First-principles data

[RPBE] a regular As-As bond near the interface of Al2O3 on As-terminated In0.5Ga0.5As(001), 1.2 Å into the In0.5Ga0.5As from interface 1, the upper As-terminated (001) face of In0.5Ga0.5As against Al2O3, total charge 0, reaction: among the atoms of As-As + NH3, a step that breaks As-Al, O-Al and N-H and forms As-H (remark: one path at one site in one model; the reactants have a lower arrangement; not checked against measurements): energy of the reaction-path starting point relative to the neutral site and NH3 at infinite separation = 0.68 eV
[HISS] near-interface Si-O bond in HfO2/SiO2 on Si0.75Ge0.25(001) strained to the Si lattice, 0.5 Å into the amorphous SiO2 from interface 1, the upper (001) face of Si0.75Ge0.25 against SiO2, total charge 0, reaction: Si-O + NH3 → Si-NH2 + H-O (remark: one path at one site in one model; the molecule starts bonded to another atom; may include a change elsewhere in the stack; not checked against measurements): energy of the reaction-path starting point relative to the neutral site and NH3 at infinite separation = -1.82 eV